Simulation summary

According to LDA, a bilayer of PtSSe (Se-Pt-S from the bottom) on GaS sliding from AbbA BaC to AbbA CbA stacking (sites lettered from the bottom, anions in capitals, strained to a common lattice) (remark: not checked against measurements) has a peak interlayer shear stress (out of AbbA BaC stacking) of 323 MPa.